Computed values

compound; symmetry; case; method; remark; result
SnGe4Te4Se; R3m; temperature: 600, bands: hse06, carriers: holes, doping: 19; r²SCAN's bands fitted to HSE06's (with spin-orbit coupling); -; band-gap energy of the bands employed, from HSE06 with spin-orbit coupling (SOC) 0.53 eV
K2Fe2O7B2; P321; -; r²SCAN+U; -; bulk modulus B 48 GPa
NaAlSi2N4; I-4; (102) surface; DFT-r2SCAN; -; E_surf 1.82 J m-2
Sc2O; I41/amd; compare: mixture; LDA against the same mixture relaxed again; -; energy above the competing phase assemblage in the local-density approximation -112 meV/atom
Fe2Zr4N; Fd-3m; -; DFT-r2SCAN; -; "crystal density 7.08 g/cc; formation energy with respect to competing phases 55 meV/atom; cohesion energy 5.89 eV per atom; total density of states (TDOS) at EF 0.72 per eV per atom"
Bi4Au3Sm3(1 1 0) surface; I-43d; -; DFT-r2SCAN; may be polar; E_surf 0.86 J m-2
AlHg2CuS4; I-4; temperature: 600, bands: hse06, carriers: holes, doping: 19; AMSET without the carriers' screening of phonons (r²SCAN's bands fitted to HSE06's, with spin-orbit coupling); -; "AMSET hole drift mobility at T = 600 K 5 cm² V⁻¹ s⁻¹; hole mobility μh at 600 K along the second-highest-mobility axis (AMSET) 5 cm² V⁻¹ s⁻¹; relative contribution of polar optical phonons to hole scattering in the pure crystal at 600 K 96 %; polar optical phonon scattering rate of holes in the pure crystal at 600 K 293.1 per ps; μp from AMSET at 600 K and 10¹⁹ holes/cm³ 5 cm² V⁻¹ s⁻¹; AMSET electrical conductivity at 600 K for a hole concentration of 10¹⁹ cm⁻³ 7 S/cm"
K3AsSe4; Pnma; -; DFT-r2SCAN; -; "r2SCAN-BTE κl ∥ a at 300 K 0.39 W m-1 K-1; phonon thermal conductivity along b at 300 K from r²SCAN Boltzmann transport calculations 0.43 W m-1 K-1; lattice thermal conductivity along the c axis at 300 K (BTE, r2SCAN) 0.30 W m-1 K-1; phonon mean free path at 50% cumulative lattice thermal conductivity at 300 K (BTE, r2SCAN) 10.1 nm; mean κ_lat at 300 K with no phonon–isotope scattering (r2SCAN phonon BTE) 0.38 W m-1 K-1; proportion of heat-carrying phonon scattering due to four-phonon interactions in an r2SCAN BTE calculation at 300 K 16.4 %"
CaGe; Cmcm; gap: HSE06, wavelength: 300, period: 100, width: 30, height: 150; r²SCAN, with independent particles; -; "n_film(300 nm) 2.11; film extinction coefficient at 300 nm 2.35"
GdBaO2; R-3m; -; DFT-r2SCAN; -; formation energy per atom -2.95 eV per atom
Sc2SiS; Cmcm; -; r²SCAN+rVV10; "without scattering by electrons; metallic, and in good metals electrons carry most of the heat; the lattice part leaves out scattering by electrons, so may be too high"; "electronic thermal conductivity at 300 K from the Wiedemann–Franz law (r2SCAN) 19.00 W m-1 K-1; r2SCAN-BTE κl ∥ a at 300 K 21.07 W m-1 K-1; phonon thermal conductivity along b at 300 K from r²SCAN Boltzmann transport calculations 11.06 W m-1 K-1; lattice thermal conductivity along the c axis at 300 K (BTE, r2SCAN) 22.45 W m-1 K-1; mean κ_lat at 300 K with no phonon–isotope scattering (r2SCAN phonon BTE) 18.40 W m-1 K-1; largest principal value of the r2SCAN BTE lattice thermal conductivity tensor at 300 K 22.45 W m-1 K-1"
CaY2O2; I4/mmm; (105) surface; r²SCAN+rVV10; -; E_surf 0.84 J m-2
SnInAgS4(1 2 1) surface; Imma; -; DFT-r2SCAN; -; E_surf 0.44 J m-2
SrNiSn2; Cmcm; (100) surface, no spin; r²SCAN+rVV10; -; vacuum work function 3.62 eV
Ir2Mg3Y4(0 0 1) surface; P2/m; -; DFT (LDA); -; E_surf 0.86 J m-2
V3O2Te4(2 0 -1) surface; C2/m; -; DFT-r2SCAN; -; vacuum work function 5.24 eV
GaIn2Na(1 1 0) surface; P4/mmm; -; r²SCAN+rVV10; -; vacuum work function 3.54 eV
MoSc3O6; R-3; -; DFT-HSE06; -; "calculated lowest direct bandgap 3.05 eV; calculated electronic band gap Eg with SOC included 3.00 eV; crystal density 4.55 g/cc; formation energy with respect to competing phases 38 meV/atom"
Cu2CdSnTe2S2; Fmm2; -; DFT-HSE06; -; formation energy per atom -0.40 eV per atom
BaHfP2O8; C2/m; -; DFT-r2SCAN; -; formation energy per atom -3.11 eV per atom
Cu2SiSeS2; Imm2; -; DFT-r2SCAN; -; "r2SCAN-BTE κl ∥ a at 300 K 6.16 W m-1 K-1; phonon thermal conductivity along b at 300 K from r²SCAN Boltzmann transport calculations 4.52 W m-1 K-1; lattice thermal conductivity along the c axis at 300 K (BTE, r2SCAN) 4.06 W m-1 K-1; phonon mean free path at 50% cumulative lattice thermal conductivity at 300 K (BTE, r2SCAN) 143.3 nm; mean κ_lat at 300 K with no phonon–isotope scattering (r2SCAN phonon BTE) 4.97 W m-1 K-1; proportion of heat-carrying phonon scattering due to four-phonon interactions in an r2SCAN BTE calculation at 300 K 14.7 %"
Hf2Y3N4; C2/m; -; the Boltzmann equation for a metal (on r²SCAN's electron-phonon coupling, with PBEsol's spin-orbit correction); -; "electronic mean free path ℓ at T = 300 K from r²SCAN, with any spin–orbit coupling correction included 5.9 nm; phonon contribution to the electrical resistivity at 300 K 58.83 micro-ohm cm; r2SCAN square-wire resistivity ρ (w = 8 nm, T = 300 K, any SOC correction included) 66.9 micro-ohm cm; τ_Drude (300 K, r2SCAN, SOC-corrected where applicable) 10.8 fs; r2SCAN electrical resistivity anisotropy ratio (max/min, including any SOC correction) 2.39; r2SCAN electron-phonon resistivity at 300 K in the lowest-resistivity direction, including any SOC correction 41.68 micro-ohm cm"
Zr3P(1 1 0) surface; P42/n; -; DFT-r2SCAN; -; vacuum work function 3.09 eV
TaBi3O7(1 2 2) surface; P-1; -; r²SCAN+rVV10; -; E_surf 0.75 J m-2